Simulation summary

At the DFT-PBEsol level, orthorhombic Rb2Cu2HfS4 in C222 (uniaxial strain ε = +1.5% along [001]) shows a lowest optical-branch frequency at the BZ center (negative for an imaginary mode) of 53.16 cm-1. According to DFT (LDA), cubic TaIrGe in F-43m has a direction-averaged hole mass mh (harmonic mean) of 0.605 m0. According to DFT-PBEsol, tetragonal Mo2RhCu in P4/mmm has an average volume per atom of 13.8 Å^3/atom. According to PET-OMat-S (machine-learned potential), orthorhombic ScZnInO4 in Imma has a bulk elastic modulus of 140 GPa. According to MACE-MPA-0 (machine-learned potential), cubic K2NaAs in F-43m has an average volume per atom of 28.6 Å^3/atom. At the PET-OMat-S (machine-learned potential) level, rhombohedral HgGa4P4Te in R3m shows a lowest optical-branch frequency at the BZ center (negative for an imaginary mode) of 14.91 cm-1. According to r2SCAN+SOC, rhombohedral Pb2HgSn2S5 in R-3m has a theoretical electronic band gap of 0.26 eV. At the DFT-r2SCAN level, trigonal Sn2Ge7Si3 in P3m1 ([1-100]–[11-20] shear strain: +4.5%) (remark: without LO-TO splitting) shows a top zone-centre optical mode of 449 cm-1. According to DFT (LDA), Pt5Sn in P-62m has an E_form of -0.18 eV atom⁻¹. At the DFT-r2SCAN level, tetragonal ordered GaSb0.2As0.8 in I-4 shows an electron effective mass m* of 0.04 m0. According to r2SCAN+SOC, tetragonal Ir2ZnSi in P4/mmm has a DOS near EF (about ±0.2 eV) of 0.320 states/eV per atom. At the DFT-r2SCAN level, tetragonal NbRh2Al3 in P4/mmm ((001) biaxial strain, ε = +2%) shows an average volume per atom of 14.6 Å^3/atom.